{"formula": "non-crystalline HfO2 with 6.7 surface OH groups per square nanometer", "case": "reaction O-H* + SiMe3(NMe2) → O-SiMe3* + HNMe2 (SiMe3(NMe2) = (dimethylamino)trimethylsilane), simulation cell cross-section 1.19 nm²", "xc": "rev-vdW-DF2//r²SCAN+rVV10", "remark": "not checked against measurements; one patch of a glass that a learned potential made; other bonds change too", "overall energy change of reaction from isolated reactants to isolated products [eV]": -0.47, "ΔE_des (gaseous product) [eV]": 0.51}
{"formula": "a free-standing (100) film of 8 cation layers cut from tetragonal (P42/nmc) ZrO2", "case": "indexed on a 3.6 × 3.6 × 5.2 Å cell, with 3 HF taken up on each face per 37 Å² cell", "xc": "r²SCAN+rVV10", "remark": "not checked against measurements; it may have no barrier to the lower form; sensitive to the arrangement of H; only metastable", "cation interlayer relaxation Δd_1,2 vs. bulk (counted from the higher-E_vac surface) [%]": -2.5, "cation interlayer relaxation Δd_2,3 vs. bulk (counted from the higher-E_vac surface) [%]": 0.6, "cation interlayer relaxation Δd_3,4 vs. bulk (counted from the higher-E_vac surface) [%]": -0.8, "cation interlayer relaxation Δd_4,5 vs. bulk (counted from the higher-E_vac surface) [%]": 0.3, "cation interlayer relaxation Δd_5,6 vs. bulk (counted from the higher-E_vac surface) [%]": 2.1, "cation interlayer relaxation Δd_6,7 vs. bulk (counted from the higher-E_vac surface) [%]": 2.3}
{"formula": "cyclo-C(CH3)CH2CH2CH2CH2CH2 adsorbed on Mo(110)", "xc": "rev-vdW-DF2", "d_min(C–Mo), adsorbate C to surface Mo [angstrom]": 2.35, "d_min(H–Mo), adsorbate H to surface Mo [angstrom]": 1.98, "length of the longest C-H bond within the adsorbed species [angstrom]": 1.19, "longest intra-adsorbate C-C bond length [angstrom]": 1.54}
{"formula": "the transition state of the gas-phase addition MoO2I2 + SiH4 → MoO(SiH3)(OH)I2", "case": "singlet path", "xc": "ωB97X-D3(BJ)", "unsigned imaginary frequency νi [cm^-1]": 1448, "length of the additional Mo-H bond between the two reactants [angstrom]": 1.84, "Mo–H Mayer BO (additional inter-reactant bond)": 0.26, "q_Hirshfeld (first reactant fragment) [e]": -0.11}
{"formula": "bulk solid phase of In2O3", "sg": "Ia-3", "case": "etch reaction 1/2 In2O3(s) + 3 HCl(g) + 2 pyridine(g) → InCl3(py)2(g) + 1.5 H2O(g) (py = pyridine)", "xc": "r²SCAN+rVV10", "overall energy of reaction per atom etched [eV]": -2.47}
{"formula": "Hf(C2H5NO2)(OH)4(H2O) + C2H5NO2 = Hf(C2H4NO2)2(OH)2(H2O) + 2 H2O (aqueous)", "case": "ligand, in any protonation state: glycinate", "xc": "ωB97M-V/C-PCM//B3LYP-D4 with no outer waters", "remark": "not checked against measurements, and ωB97M-V/SMD's mean absolute error on binding constants is 8.1 log units", "logarithmic equilibrium constant log K at 25 °C": 9.8}
{"formula": "isolated neutral P–V atom pair", "case": "ΔE = E_pair − ΣE_atom, lowest electronic state identified", "xc": "scalar-relativistic CCSD(T)", "remark": "not checked against measurements", "interatomic potential at 1 Å [eV]": 66.14, "interatomic potential at 1.2 Å [eV]": 25.91, "interatomic potential at 1.3 Å [eV]": 16.18, "interatomic potential at 1.4 Å [eV]": 9.643, "interatomic potential at 1.5 Å [eV]": 4.903, "interatomic potential at 1.6 Å [eV]": 1.708}
{"formula": "monoclinic gallia", "case": "point defect Mn_Ga, charge 0, spin 2, on the Ga site with 6 O at a mean 2.00 Å, about C1 symmetry, nucleus: Mn with 6 O at 1.92 to 2.21 Å, part of the defect and with the most spin", "xc": "DFT-HSE06", "remark": "transition-metal guests' couplings missed their lab check; the orbital term is left out, and may be large", "⁵⁵Mn isotropic hyperfine coupling constant [MHz]": -131, "axial hyperfine constant b(⁵⁵Mn) (A∥ = A_iso + 2b) [MHz]": 32.5}
{"formula": "gas-phase reaction PH2(NHtBu) → PH2 + NHtBu", "xc": "PBE0-D3(BJ)", "remark": "not checked against measurements", "bond dissociation enthalpy, ΔH_298 [kJ mol⁻¹]": 292.4, "reaction entropy at 298 K and 1 bar [J/(mol K)]": 174}
{"formula": "low-density a-InGaZnO4 model with ρ = 5.24 g·cm⁻³", "case": "O atom (bonded to 2 Ga and 1 Zn at 1.87 to 1.96 Å), defect-free quenched configuration #2", "xc": "r²SCAN with semicore states", "remark": "such values missed their lab check; a learned potential made the glass", "C_Q(¹⁷O) [MHz]": 4.56}
{"formula": "amorphous indium gallium zinc oxide with an atomic ratio of In:Ga:Zn = 4:2:3", "case": "In atom (bonded to 5 O; 3.27 Å from the defect) at an O vacancy holding one H (charge +1; as H on metal; the missing O was bonded to 1 In, 1 Ga and 1 Zn; nearest metals Ga at 2.0 Å, Zn at 2.0 Å, In at 2.2 Å, In at 3.2 Å and In at 3.3 Å)", "xc": "HSE06 on r²SCAN geometries", "remark": "such values missed their lab check, which had only other elements; a learned potential made the glass; includes a lasting rearrangement of the glass", "quadrupole coupling constant C_Q of ¹¹⁵In [MHz]": -220}
{"formula": "isolated neutral Lu–Tl atom pair", "case": "lowest state identified, spin-unrestricted SCF", "xc": "scalar-relativistic ωB97M-V", "remark": "unlike r2SCAN's", "number of unpaired electrons (nα − nβ) at r = 1.5 Å": 2}
{"formula": "c-boron nitride", "case": "point defect Na_B, q = +1, S = 3/2, without phonon–carrier scattering, n_def = 1×10²⁰ cm⁻³", "xc": "r²SCAN + T-matrix and Boltzmann transport", "remark": "this method missed its lab check on dopants that give free carriers; the defect's scattering is probably a little low; leaves out scattering by the defect's spin or reorientation", "lattice thermal conductivity at 300 K with a boundary scattering length of 20 nm [W/m-K]": 54.7, "lattice thermal conductivity at 300 K with a boundary scattering length of 100 nm [W/m-K]": 131, "lattice thermal conductivity at 300 K with a boundary scattering length of 1000 nm [W/m-K]": 223}
{"formula": "fluorine-on-oxygen substitutional defect in amorphous indium-gallium-zinc oxide (In:Ga:Zn molar ratio of 1:3:6)", "case": "original O-site coordination: 1 Ga + 3 Zn at 1.87, 1.97, 2.05 and 2.05 Å, respectively", "xc": "DD-PBE0", "remark": "a learned potential made the glass; not checked against measurements; one site in one model; the ion has left its site, so it's more like an interstitial near a neutral vacancy; includes a lasting rearrangement of the glass", "trap depth Ec − Et (+/−) [eV]": -0.28}
{"formula": "gaseous SbH2I", "case": "name: dihydridoiodoantimony", "xc": "ωB97X-D3(BJ)", "central atom–ligand distance d(Sb–H) [angstrom]": 1.701, "interatomic distance d(Sb-I) [angstrom]": 2.677, "angle subtended at Sb by two H atoms [°]": 91, "smallest H–Sb–I bond angle [°]": 94, "max. bond angle H-Sb-I [°]": 95}
{"formula": "methylated amorphous SiO2 with 2.8 Si-CH3/nm² and 1.4 OH/nm² (model of SiOCH)", "case": "reaction O-H* + Hf(NO3)4 → O-Hf(NO3)3* + HNO3, simulation cell cross-section 1.45 nm²", "xc": "rev-vdW-DF2//r²SCAN+rVV10", "remark": "r2SCAN+rVV10 missed its lab check on barriers; one patch of a glass that a learned potential made; the saddle covers only an earlier part of the step; the slab may have a lower form", "ETS − EIS, with the adsorbed state as initial state (IS) [eV]": 0.40, "ΔE‡ relative to the separated reactants [eV]": -0.44}